DFT results

The etch step (*Ge)SiF3 + HF(g) → *GeH + SiF4(g) (HF breaking the last Si-Ge back bond) on hydrogen-terminated germanium (111) with one Ge-H bond per top-layer atom (cell area 1.25 nm²) was studied in HSE06-D3(BJ)//r²SCAN+rVV10 (remark: its k-points omit Γ, so the gap may be too wide), where its vacuum-referenced energy of the slab's lowest unoccupied state after reaction and desorption of any volatile product equals -3.05 eV.